{"formula": "Cu2ZnSnSe4 (100) (I-4) with a CrB (010) (Cmcm) overlayer", "xc": "r²SCAN+rVV10", "shortest nearest-neighbour distance across the interface [Å]": 2.27, "interfacial dipole energy [eV]": -0.474}
{"formula": "AgAlO2 (10-10) (P6_3/mmc) with a CdSiAs2 (101) (I-42d) overlayer", "xc": "r²SCAN+rVV10", "work of separation [J/m^2]": 0.601, "shortest nearest-neighbour distance across the interface [Å]": 2.31, "interfacial dipole energy [eV]": -0.370}
{"formula": "Bi12GeO20 (100) (I23) on a TaON (100) (P2_1/c) substrate", "xc": "r²SCAN+rVV10 with HSE06 band edges", "valence-band edge of the film above that of the substrate [eV]": -0.215, "conduction-band edge of the film above that of the substrate [eV]": 0.0786}
{"formula": "CaO (100) (Fm-3m) with a CuTe (001) (Pmmn) overlayer", "xc": "r²SCAN+rVV10", "shortest nearest-neighbour distance across the interface [Å]": 3.43, "interfacial dipole energy [eV]": 0.451}
{"formula": "interface between Ti3Pb and a-ZrO2", "xc": "r²SCAN with HSE06 band edges", "remark": "a learned potential made the glass; doubtful", "p-type Schottky barrier [eV]": 4.15}
{"formula": "KInTe2 (100) (I4/mcm) contacted by Sn (100) (I4_1/amd)", "xc": "r²SCAN+rVV10 with HSE06 band edges", "remark": "this method failed a lab check: a barrier's change between two metals on one substrate", "n-type Schottky barrier [eV]": 0.0909, "p-type Schottky barrier [eV]": 1.52}
{"formula": "FeCo6Ga3", "sg": "P21/m", "case": "(001) surface", "xc": "r²SCAN", "E_surf [J/m^2]": 2.04}
{"formula": "ScAuSn (100) (F-43m) with a TiN (100) (Fm-3m) overlayer", "xc": "r²SCAN+rVV10", "shortest nearest-neighbour distance across the interface [Å]": 2.23, "interfacial dipole energy [eV]": -1.29}
{"formula": "GaSe (0001) (P6_3/mmc) with a MnGa (001) (P4/mmm) overlayer", "xc": "r²SCAN+rVV10", "remark": "this method failed a lab check: work of separation", "work of separation [J/m^2]": 0.753}
{"formula": "AlP (110) (F-43m) with a B13C2 (01-15) (R-3m) overlayer", "xc": "r²SCAN+rVV10", "shortest nearest-neighbour distance across the interface [Å]": 1.90, "interfacial dipole energy [eV]": 0.649}
{"formula": "Zn8TeSe7", "sg": "F-43m, no. 216", "xc": "r²SCAN", "modulus of rigidity [GPa]": 29, "modulus of elasticity in tension [GPa]": 76}
{"formula": "Rh on amorphous HfO2", "xc": "r²SCAN", "remark": "a learned potential made the glass; this method failed a lab check: effective work function on HfO₂", "EWF [eV]": 4.67}
{"formula": "ZrTe2 (0001) (P-3m1) with a V3Sb (111) (Pm-3n) overlayer", "xc": "r²SCAN+rVV10", "work of separation [J/m^2]": 1.97, "shortest nearest-neighbour distance across the interface [Å]": 2.64, "work function of the film minus that of the substrate [eV]": -1.09}
{"formula": "ZrSc", "sg": "P-6m2, no. 187", "xc": "r²SCAN", "magnetization M [μ_B/atom]": 0.14}
{"formula": "NbSi2 on a Ga2AsP (001) substrate", "xc": "r²SCAN", "interfacial energy σ [J/m^2]": 1.34}
{"formula": "Cmcm TlI(010) on Fd-3m Si(100), fit 3", "xc": "r²SCAN+rVV10 with HSE06 band edges", "valence-band edge of the film above that of the substrate [eV]": -0.929, "conduction-band edge of the film above that of the substrate [eV]": 0.205}
{"formula": "ScSi on a CdS (10-10) substrate", "xc": "r²SCAN", "interfacial energy σ [J/m^2]": -2.01}
{"formula": "Li2AgSb (110) (F-43m) on a La2SiO5 (010) (P2_1/c) substrate", "xc": "r²SCAN+rVV10 with HSE06 band edges", "valence-band edge of the film above that of the substrate [eV]": 5.12, "conduction-band edge of the film above that of the substrate [eV]": -0.458}
{"formula": "Fm-3m Au(111) on I4/mmm Ba2PbO4(112), fit 3", "xc": "r²SCAN+rVV10 with HSE06 band edges", "remark": "this method failed a lab check: a barrier's change between two metals on one substrate", "n-type Schottky barrier [eV]": 0.493, "p-type Schottky barrier [eV]": 1.92}
{"formula": "Ca2ZnN2 (001) (I4/mmm) contacted by Cu6Sn5 (001) (C2/c)", "xc": "r²SCAN+rVV10 with HSE06 band edges", "remark": "this method failed a lab check: a barrier's change between two metals on one substrate", "n-type Schottky barrier [eV]": 0.654, "p-type Schottky barrier [eV]": 0.945}
{"formula": "junction between Hg0.125Zn0.8125Mg0.0625Te and In0.125Al0.125Ga0.75Sb (substrate: GaSb(110))", "xc": "HSE06 with spin–orbit coupling", "remark": "this method failed a lab check: barrier for electrons", "conduction-band edge of the second layer above that of the first layer [eV]": -0.304}
{"formula": "MoS2 (0001) (R3m) with a LiH (100) (Fm-3m) overlayer", "xc": "r²SCAN+rVV10", "work of separation [J/m^2]": 0.345, "shortest nearest-neighbour distance across the interface [Å]": 2.79, "interfacial dipole energy [eV]": -0.170}
{"formula": "CaCd2P2 (10-11) (P-3m1) with an Au (111) (Fm-3m) overlayer, fit 3", "xc": "r²SCAN+rVV10", "remark": "this method failed a lab check: work of separation", "work of separation [J/m^2]": 1.17}
{"formula": "InP (110) (F-43m) with a Cu3VS4 (110) (P-43m) overlayer", "xc": "r²SCAN+rVV10", "work of separation [J/m^2]": 0.849, "shortest nearest-neighbour distance across the interface [Å]": 2.18, "interfacial dipole energy [eV]": 1.04}
{"formula": "BaTiO3 (100) (Amm2) on a MoS2 (0001) (P6_3/mmc) substrate", "xc": "r²SCAN+rVV10 with HSE06 band edges", "valence-band edge of the film above that of the substrate [eV]": -0.229, "conduction-band edge of the film above that of the substrate [eV]": 1.84}
{"formula": "Ag2O (110) (Pn-3m) with a Ga2AsP (100) (P-4m2) [zincblende (110)] overlayer", "xc": "r²SCAN+rVV10", "work of separation [J/m^2]": 1.81, "shortest nearest-neighbour distance across the interface [Å]": 1.86, "interfacial dipole energy [eV]": 0.631}
{"formula": "Ni2Ge on an In2AsP (001) substrate", "xc": "r²SCAN with HSE06 band edges", "remark": "this method failed a lab check: a barrier's change between two contacts on one III–V crystal; this method failed a lab check: a barrier's change between two nitrides or other such compounds on Si or Ge", "n-type Schottky barrier [eV]": 0.0379, "p-type Schottky barrier [eV]": 0.713}
{"formula": "FeScGe", "sg": "P-62m, no. 189", "xc": "r²SCAN", "enthalpy of formation [eV atom⁻¹]": -0.57}
{"formula": "junction between In0.25Al0.125Ga0.625N and GaN (substrate: GaN(0001))", "xc": "HSE06 with spin–orbit coupling", "calculated Eg(first layer) [eV]": 2.45}
{"formula": "Pd (100) (Fm-3m) with a Sr2Ru3O10 (10-1) (C2/m) overlayer", "xc": "r²SCAN+rVV10", "work of separation [J/m^2]": 2.06, "shortest nearest-neighbour distance across the interface [Å]": 1.95, "work function of the film minus that of the substrate [eV]": 0.800}
{"formula": "CaF2 (111)–Al (111) interface", "xc": "r²SCAN+rVV10 with HSE06 band edges", "n-type Schottky barrier [eV]": 2.77}
{"formula": "SnTi3O8", "sg": "Cmmm, no. 65", "case": "(010) surface plane", "xc": "r²SCAN", "E_surf [J/m^2]": 0.72}